## CePaVO6 [P-31c, No. 163]
DFT (r2SCAN) results
nearest neighbours (V–O): 1.96 Å
nearest neighbours (Pa–O): 2.17 Å
nearest neighbours (Ce–O): 2.39 Å

## YAu2ZnGa2 [P-3m1, No. 164]
DFT (r2SCAN) results
nearest neighbours (Au–Ga): 2.53 Å
nearest neighbours (Au–Zn): 2.87 Å
nearest neighbours (Y–Ga): 3.13 Å

## ZrPt9Al2 [P4/mmm, No. 123]
DFT (r2SCAN) results
nearest neighbours (Pt–Al): 2.72 Å
nearest neighbours (Pt–Pt): 2.75 Å
nearest neighbours (Zr–Pt): 2.79 Å

## Li4Ni3Sb(PO4)4 [Pm]
r2SCAN+U results
nearest neighbours (P–O): 1.51 Å
nearest neighbours (Ni–O): 1.97 Å
nearest neighbours (Li–O): 2.03 Å
nearest neighbours (Sb–O): 2.16 Å

## Ti2Zn5Ge [Pbam, No. 55]
DFT (r2SCAN) results
nearest neighbours (Ti–Ge): 2.62 Å
nearest neighbours (Zn–Zn): 2.63 Å

## Ni5Si [C2/m, No. 12]
DFT (r2SCAN) results
nearest neighbours (Ni–Ni): 2.42 Å
nearest neighbours (Ni–Si): 2.43 Å

## VNiIr2 [R-3m, No. 166]
DFT (r2SCAN) results
nearest neighbours (Ni–Ir): 2.55 Å
nearest neighbours (V–Ir): 2.57 Å

## V4W2Al3C3 [C2/c, No. 15]
DFT (r2SCAN) results
nearest neighbours (V–C): 2.01 Å
nearest neighbours (W–C): 2.06 Å
nearest neighbours (V–Al): 2.74 Å